First-principles data

r²SCAN predicts that GaNi5Si (P4/mmm, No. 123) (remark: metallic, and in good metals electrons carry most of the heat) has a K/μ of 2.72, a speed of sound (longitudinal) of 6.03 km/s, a transverse wave speed cT of 2.99 km/s, an average elastic wave velocity vm of 3.36 km/s, a Debye temperature (ΘD) of 443 K and a glass limit of κ_lat of 1.3 W/m·K. r2SCAN+rVV10 predicts that Rb3Fr2H5 (C2/m, No. 12) has a mh at 12° to the (001) plane normal of 0.70 mₑ, a hole band mass in a direction inclined at 12° to [100] of 1.3 mₑ and a hole effective mass along the b axis of 2.5 mₑ. r2SCAN+rVV10 gives K4GaBr7 (C2) an E_above_hull of 79 meV/atom, an atomization energy per atom of 3.01 eV per atom and a ρ of 3.11 g cm⁻³. r2SCAN+U shifted to the HSE06 gap gives UTl2I2Br4 (C2/m, No. 12) an energy at which direct absorption first reaches 1 per micrometre of 3.20 eV, a calculated absorption threshold measured from the band-gap energy of 0.51 eV, an energy at which direct absorption first reaches 10 per micrometre of 4.54 eV, a direct optical absorption coefficient α at λ = 589 nm of 0.00 per μm and an ideal solar cell efficiency for a 0.5 μm thick absorber with direct absorption only of 3.2 %. r2SCAN+rVV10 gives C30H30O4 (P-1, No. 2) a C 2p orbital occupancy per atom of 2.8, a VBM-referenced center of mass of the occupied C 2p partial DOS of -4.80 eV, a H 1s orbital occupancy per atom of 0.7, a VBM-referenced center of mass of the occupied H 1s partial DOS of -5.52 eV, an O 2p orbital occupancy per atom of 4.6 and a VBM-referenced center of mass of the occupied O 2p partial DOS of -4.48 eV. r²SCAN predicts that Al6Rh5Mg (Immm, No. 71) has an absorption cross section per unit volume of a small sphere in water from 400 to 700 nm of 22 μm²/μm³ and an absorption cross section per unit volume of a small sphere in water from 700 to 1350 nm of 5.6 μm²/μm³. r²SCAN gives ZnBe2H6 (Ibam, No. 72) a calculated Eg^dir of 5.26 eV. r²SCAN gives lapieite (NiCuSbS3) a second-order elastic constant C44 of 20.7 GPa, a second-order elastic constant C55 of 33.5 GPa and a second-order elastic constant C66 of 33.5 GPa. r²SCAN predicts that CuPt4W (C2/m, No. 12) has an imaginary part of the interband dielectric function at 3 eV of 21 and an imaginary part of the interband dielectric function at 5 eV of 7.5. r²SCAN predicts that W2Bi3SbO12 (P1, No. 1) has a B0 of 55 GPa. r²SCAN predicts that Ag3Ni2Y2 (Cmmm, No. 65) has a CIELAB lightness L* of 78, a CIELAB a* (+ red, − green) of 3, a yellowness (b*) of -3 and a chroma (C*ab) of 4. r²SCAN gives PuMgTlO6 (P42nm, No. 102) a me* (∥ ab) of 1.4 mₑ and an electron effective mass along c of 3.2 mₑ.